Calculated properties

At the DFT (PBEsol) level, C diffusion along the Σ5(310)[001] STGB in fcc Cu (remark: the same calculation in r2SCAN missed its lab check) shows an activation enthalpy of diffusion in the [001] direction, including any defect formation enthalpy of 0.77 eV, an activation enthalpy of diffusion in the [1-30] direction, including any defect formation enthalpy of 1.14 eV, an activation energy difference relative to bulk diffusion, along the easiest direction of -0.43 eV and a Q_gb − Q_v + E_seg (minimum over directions, E_seg < 0 for segregation) of -1.38 eV.
According to DFT (r2SCAN), N diffusion along the Σ11 (332)[1-10] symmetric tilt grain boundary in bcc Mo (remark: this method missed its lab check) has an activation enthalpy of diffusion in the [1-10] direction, including any defect formation enthalpy of 2.05 eV, an activation enthalpy of diffusion in the [11-3] direction, including any defect formation enthalpy of 1.45 eV, an activation energy difference relative to bulk diffusion, along the easiest direction of 0.66 eV and a Q_gb − Q_v + E_seg (minimum over directions, E_seg < 0 for segregation) of -1.60 eV.
At the RPBE level, B diffusion along the coincidence interface between Cu (111) and the Ta-terminated (0001) face of WC-type TaN (matched at 4:3 surface cells, rotated by 30°, TaN strained by -0.6% and -0.6%) (remark: the same calculation in r2SCAN missed its lab check; an idealized interface; may depend on the cell's width) shows an activation enthalpy of diffusion in the [-101] direction, including any defect formation enthalpy of 0.29 eV, an activation enthalpy of diffusion in the [1-21] direction, including any defect formation enthalpy of 0.29 eV, an activation energy difference relative to bulk diffusion, along the easiest direction of -0.59 eV and a Q_gb − Q_v + E_seg (minimum over directions, E_seg < 0 for segregation) of -2.02 eV.
At the RPBE level, niobium diffusion along the (10-11)[1-210] symmetric tilt grain boundary in hexagonal close-packed ruthenium (remark: the same calculation in r2SCAN missed its lab check) shows an activation enthalpy of diffusion in the [1-210] direction, including any defect formation enthalpy of 3.60 eV, an activation enthalpy of diffusion in the [10-1-2] direction, including any defect formation enthalpy of 4.26 eV, an activation energy difference relative to bulk diffusion, along the easiest direction of -1.11 eV and a Q_gb − Q_v + E_seg (minimum over directions, E_seg < 0 for segregation) of -1.49 eV.
According to RPBE, Sn hopping along the Rh/TiN coincidence interface (Rh(111) ∥ TiN(111), Ti-terminated) (matched at 16:13 surface cells, rotated by 13.9°, TiN strained by -0.4% and -0.4%) (remark: the same calculation in r2SCAN missed its lab check; an idealized interface; metastable, as the host can rebuild around the defect) has an activation enthalpy of diffusion in the [-101] direction, including any defect formation enthalpy of 2.90 eV, an activation enthalpy of diffusion in the [1-21] direction, including any defect formation enthalpy of 2.90 eV, an activation energy difference relative to bulk diffusion, along the easiest direction of -0.26 eV and a Q_gb − Q_v + E_seg (minimum over directions, E_seg < 0 for segregation) of -0.49 eV.
According to rev-vdW-DF2, intragranular diffusion of N in bulk Ir (remark: the same calculation in r2SCAN missed its lab check) has an activation energy for diffusion (including any defect formation energy) of 2.06 eV.
According to DFT (r2SCAN), As diffusion along the Σ5(210)[001] STGB in fcc Rh (remark: this method missed its lab check) has an activation enthalpy of diffusion in the [001] direction, including any defect formation enthalpy of 1.56 eV, an activation enthalpy of diffusion in the [1-20] direction, including any defect formation enthalpy of 2.17 eV, an activation energy difference relative to bulk diffusion, along the easiest direction of -1.18 eV and a Q_gb − Q_v + E_seg (minimum over directions, E_seg < 0 for segregation) of -2.45 eV.
At the DFT (r2SCAN) level, Ag transport along the coincidence interface of Cu(111) with Ti(0001) (matched at 4:3 surface cells, rotated by 30°, Ti strained by -0.6% and -0.6%) (remark: this method missed its lab check; an idealized interface) shows an activation enthalpy of diffusion in the [-101] direction, including any defect formation enthalpy of 1.39 eV and an activation enthalpy of diffusion in the [1-21] direction, including any defect formation enthalpy of 1.39 eV.